InGaAsSb in P3m1, #156, (112̄0)-oriented surface, 4.4 Å film; PBE+D3; computed minimum direct band gap: 1.479 eV
ScAlN₂ in P4/mmm, #123, (110)-oriented surface, 6.5 Å film; HSEsol; computed E_gap: 2.27 eV
IrRhAl₂ in P4/mmm, #123, (110)-oriented surface, 4.2 Å film; LDA (remark: doubtful: it includes the strain energy of another functional's geometry); surface energy σ: 2.47 J m-2
bcc Fe in Im-3m, (001) surface, 4.2 Å film; PBE; magnetic moment: 2.79 Bohr magnetons per atom
Ga₂TiO₅ in C2/c, #15, V_Ga (q = 0) defect, 32-atom cell, from the pure elements; PBE; ΔEf: 8.08 eV
TaMoSe3Te in P3m1; PBE (remark: doubtful); average DOS within approximately ±0.4 eV of the Fermi level: 0.457 states/eV per atom
Ca₃H₂I₄ in I4/mmm, #139, (100)-oriented surface, 4.5 Å film; PBEsol; computed minimum direct band gap: 2.537 eV
In₃GaSe₄ in P3m1, #156, Br_Se defect (site 1 of 4), 1 in 16; PBEsol+D3 (remark: doubtful: it includes the strain energy of another functional's geometry); substitution energy: -0.02 eV
TaNbN₂ in Pc, #7; HSE06@PBE; computed E_gap: 0.90 eV
cubic barium titanium oxide; LDA; highest zone-center phonon frequency of the computed cell: 759.4 1/cm
PtSiS in P2₁3, #198, V_Si (q = 0) defect, 24-atom cell; r2SCANh (remark: doubtful); computed width of the largest electronic gap close to EF: 0.902 eV
delafossite silver indium oxide in R3̄m, #166; r2SCAN+rVV10; C44: 7.77 GPa; isotropic Poisson ratio (VRH): 0.394